Within rev-vdW-DF2, the dissociation of adsorbed WO2Cl2 into adsorbed WOCl2 and O on Cl-covered, Si-terminated tetragonal WSi2(112) (8.0 Cl nm⁻²) (1.24 nm² of surface per periodic cell) (remark: the layer has a lower arrangement that the search missed; the surface itself rearranges; the layer rearranges into a higher form than its reference, and a lower one may exist; may include a further rebuilding of the surface) is found to have a length of the breaking W-O bond in the transition state of 2.67 Å, an absolute value of the transition-state imaginary frequency, frozen slab of 204 1/cm, a net charge on the adsorbate at the saddle point (Bader partitioning) of -3.15 e and a ΔE_ZPE‡ for the forward reaction of -0.02 eV.